Simulation summary

| compound | symmetry | case | functional | remark | result |
|---|---|---|---|---|---|
| In$_{2}$AlGaAsSb$_{3}$ | Amm2 | - | PBEsol | doubtful | shear modulus (Hill average) 24.44 GPa; Young's modulus (Hill average) 62.97 GPa; Poisson's ratio (Hill average) 0.288; Vickers hardness (empirical estimate) 3.691 GPa; longitudinal speed of sound in a polycrystal 3.946 km/s; transverse speed of sound in a polycrystal 2.153 km/s |
| WSiC$_{2}$(0 1 0) | Pmn2$_{1}$ | slab thickness = 6.6 Å | r2SCAN | - | work function 4.71 eV |